{"compound": "amorphous phase of CaMgSi2O6", "system": "reaction Si-O + HF → Si-F + H-O of one molecule with one Si-O bond, at one typical 1.65 Å bond of the attacked SiO4 unit, leaving O shared by 2 Si with a bond angle of 121°, molecule adjacent prior to reaction", "method": "r2SCAN+rVV10", "remark": "a learned potential made the glass; other bonds change too", "distance from the attacked Si to the leaving O [Å]": 1.67, "distance from the attacked Si to the molecule's F [Å]": 3.64, "distance from the molecule's F to the transferred H [Å]": 1.05, "distance from the leaving O to the transferred H [Å]": 1.30}
{"compound": "low-density a-SiO2", "system": "reaction Si-O + H2 → Si-H + H-O of one molecule with one Si-O bond, product structure from scission of a representative 1.62 Å bond in a 129° Si–O–Si bridge, target Si originally bound to 4 O, departing O to 2 Si", "method": "r2SCAN+rVV10", "remark": "the glass is a bond-switching model", "distance from the attacked Si to the leaving O [Å]": 2.88, "distance from the attacked Si to the molecule's attacking H [Å]": 1.45, "distance from the molecule's attacking H to the transferred H [Å]": 2.10, "distance from the leaving O to the transferred H [Å]": 0.96}